First-principles data

Calculations on In2S3 [Pbam] with r2SCAN+SOC yield a magnitude of the valence-band spin splitting of 0.00 meV, an α (VB spin splitting) of 0.00 eV Å, a conduction-band spin splitting of 0.00 meV and a spin-splitting coefficient α for conduction electrons of 0.00 eV Å.
Calculations on Na₂MgSe₂ [Ibam, No. 72] with r2SCAN+SOC yield a magnitude of the valence-band spin splitting of 0.00 meV, an α (VB spin splitting) of 0.00 eV Å, a conduction-band spin splitting of 0.00 meV and a spin-splitting coefficient α for conduction electrons of 0.00 eV Å.
With r2SCAN+SOC, we obtain for Ba3MgPtO6 [R-3c] a magnitude of the valence-band spin splitting of 0.00 meV, an α (VB spin splitting) of 0.00 eV Å, a conduction-band spin splitting of 0.00 meV and a spin-splitting coefficient α for conduction electrons of 0.00 eV Å.
Calculations on AgScSi₂O₆ [C2/c, No. 15] with r2SCAN+SOC yield a magnitude of the valence-band spin splitting of 0.00 meV, an α (VB spin splitting) of 0.00 eV Å, a conduction-band spin splitting of 0.00 meV and a spin-splitting coefficient α for conduction electrons of 0.00 eV Å.
Calculations on Rb2LiVSe4 [Fddd] with r2SCAN+SOC yield a magnitude of the valence-band spin splitting of 0.00 meV, an α (VB spin splitting) of 0.00 eV Å, a conduction-band spin splitting of 0.00 meV and a spin-splitting coefficient α for conduction electrons of 0.00 eV Å.
With r2SCAN+SOC, we obtain for C11H11ClN2O [P21] a magnitude of the valence-band spin splitting of 1 meV and a conduction-band spin splitting of 0.00 meV.
Calculations on CaPbMgCl₆ [P3̄1c, No. 163] with r2SCAN+SOC yield a magnitude of the valence-band spin splitting of 0.00 meV, an α (VB spin splitting) of 0.00 eV Å, a conduction-band spin splitting of 0.00 meV and a spin-splitting coefficient α for conduction electrons of 0.00 eV Å.
Calculations on C₁₀H₁₈OS₄ [P2₁, No. 4] with r2SCAN+SOC yield a magnitude of the valence-band spin splitting of 0.00 meV and a conduction-band spin splitting of 0.00 meV.
Calculations on Ca₂GeAs₂ [P2₁/c, No. 14] with r2SCAN+SOC yield a magnitude of the valence-band spin splitting of 0.00 meV, an α (VB spin splitting) of 0.00 eV Å, a conduction-band spin splitting of 0.00 meV and a spin-splitting coefficient α for conduction electrons of 0.00 eV Å.
With r2SCAN+SOC, we obtain for C₁₃H₉BrOS [P2₁, No. 4] a magnitude of the valence-band spin splitting of 5 meV and a conduction-band spin splitting of 0.00 meV.
Calculations on Ga(NO₂)(NO₃)₄ [I4̄, No. 82] with r2SCAN+SOC yield a magnitude of the valence-band spin splitting of 0.00 meV and a conduction-band spin splitting of 0.00 meV.
With r2SCAN+SOC, we obtain for C₁₆H₆AuCuF₁₀N₂ [P1, No. 1] a magnitude of the valence-band spin splitting of 0.00 meV and a conduction-band spin splitting of 0.00 meV.
With r2SCAN+SOC, we obtain for Nb₂NiOsSn₂ [I4̄2d, No. 122] a magnitude of the valence-band spin splitting of 5 meV, an α (VB spin splitting) of 0.23 eV Å and a conduction-band spin splitting of 0.00 meV.
With r2SCAN+SOC, we obtain for KLiBaCl₄ [P2₁/m, No. 11] a magnitude of the valence-band spin splitting of 0.00 meV, an α (VB spin splitting) of 0.00 eV Å, a conduction-band spin splitting of 0.00 meV and a spin-splitting coefficient α for conduction electrons of 0.00 eV Å.
Calculations on ordered W₀.₅Mo₀.₅TeSe [P6̄m2, No. 187] with r2SCAN+SOC yield a magnitude of the valence-band spin splitting of 450 meV and a conduction-band spin splitting of 17 meV.
With r2SCAN+SOC, we obtain for RbSrBeBr₅ [C2/c, No. 15] a magnitude of the valence-band spin splitting of 0.00 meV, an α (VB spin splitting) of 0.00 eV Å, a conduction-band spin splitting of 0.00 meV and a spin-splitting coefficient α for conduction electrons of 0.00 eV Å.
Calculations on CsYMgSe₃ [Cmcm, No. 63] with r2SCAN+SOC yield a magnitude of the valence-band spin splitting of 0.00 meV, an α (VB spin splitting) of 0.00 eV Å, a conduction-band spin splitting of 0.00 meV and a spin-splitting coefficient α for conduction electrons of 0.00 eV Å.
Calculations on CsSrTaS4 [P21/m] with r2SCAN+SOC yield a magnitude of the valence-band spin splitting of 0.00 meV, an α (VB spin splitting) of 0.00 eV Å, a conduction-band spin splitting of 0.00 meV and a spin-splitting coefficient α for conduction electrons of 0.00 eV Å.
With r2SCAN+SOC, we obtain for K₆AuCl₅ [C2/m, No. 12] a magnitude of the valence-band spin splitting of 0.00 meV, an α (VB spin splitting) of 0.00 eV Å, a conduction-band spin splitting of 0.00 meV and a spin-splitting coefficient α for conduction electrons of 0.00 eV Å.
With r2SCAN+SOC, we obtain for YbI2 [P-3m1] a magnitude of the valence-band spin splitting of 0.00 meV, an α (VB spin splitting) of 0.00 eV Å, a conduction-band spin splitting of 0.00 meV and a spin-splitting coefficient α for conduction electrons of 0.00 eV Å.
With r2SCAN+SOC, we obtain for RbNa2Cd2F7 [I4/mmm] a magnitude of the valence-band spin splitting of 0.00 meV, an α (VB spin splitting) of 0.00 eV Å, a conduction-band spin splitting of 0.00 meV and a spin-splitting coefficient α for conduction electrons of 0.00 eV Å.
Calculations on CsYGe2Cl8 [P-1] with r2SCAN+SOC yield a magnitude of the valence-band spin splitting of 0.00 meV, an α (VB spin splitting) of 0.00 eV Å, a conduction-band spin splitting of 0.00 meV and a spin-splitting coefficient α for conduction electrons of 0.00 eV Å.
With r2SCAN+SOC, we obtain for Ca₄Nb₂O₉ [P2₁/c, No. 14] a magnitude of the valence-band spin splitting of 0.00 meV, an α (VB spin splitting) of 0.00 eV Å, a conduction-band spin splitting of 0.00 meV and a spin-splitting coefficient α for conduction electrons of 0.00 eV Å.
With r2SCAN+SOC, we obtain for C2H6PONSCl2 [P-1] a magnitude of the valence-band spin splitting of 0.00 meV, an α (VB spin splitting) of 0.00 eV Å, a conduction-band spin splitting of 0.00 meV and a spin-splitting coefficient α for conduction electrons of 0.00 eV Å.
With r2SCAN+SOC, we obtain for Li₉CrN₅ [P1̄, No. 2] a magnitude of the valence-band spin splitting of 0.00 meV, an α (VB spin splitting) of 0.00 eV Å, a conduction-band spin splitting of 0.00 meV and a spin-splitting coefficient α for conduction electrons of 0.00 eV Å.
Calculations on C26H20B2F8N8Pd [P-1] with r2SCAN+SOC yield a magnitude of the valence-band spin splitting of 0.00 meV, an α (VB spin splitting) of 0.00 eV Å, a conduction-band spin splitting of 0.00 meV and a spin-splitting coefficient α for conduction electrons of 0.00 eV Å.
With r2SCAN+SOC, we obtain for TlCu₂TaS₄ [Ama2, No. 40] a magnitude of the valence-band spin splitting of 0.00 meV, a conduction-band spin splitting of 140 meV and a spin-splitting coefficient α for conduction electrons of 0.89 eV Å.
Calculations on Ca2TiO4 [Pnma] with r2SCAN+SOC yield a magnitude of the valence-band spin splitting of 0.00 meV, an α (VB spin splitting) of 0.00 eV Å, a conduction-band spin splitting of 0.00 meV and a spin-splitting coefficient α for conduction electrons of 0.00 eV Å.
Calculations on YCuZnP₂ [P3m1, No. 156] with r2SCAN+SOC yield a magnitude of the valence-band spin splitting of 0.00 meV, an α (VB spin splitting) of 0.07 eV Å and a conduction-band spin splitting of 0.00 meV.
With r2SCAN+SOC, we obtain for spinel Zr₃N₄ a magnitude of the valence-band spin splitting of 0.00 meV, an α (VB spin splitting) of 0.00 eV Å, a conduction-band spin splitting of 0.00 meV and a spin-splitting coefficient α for conduction electrons of 0.00 eV Å.
Calculations on GaSeCl [Pnnm, No. 58] with r2SCAN+SOC yield a magnitude of the valence-band spin splitting of 0.00 meV, an α (VB spin splitting) of 0.00 eV Å, a conduction-band spin splitting of 0.00 meV and a spin-splitting coefficient α for conduction electrons of 0.00 eV Å.
With r2SCAN+SOC, we obtain for ThPaSbN₂ [I4mm, No. 107] a magnitude of the valence-band spin splitting of 38 meV, an α (VB spin splitting) of 0.82 eV Å, a conduction-band spin splitting of 91 meV and a spin-splitting coefficient α for conduction electrons of 1.3 eV Å.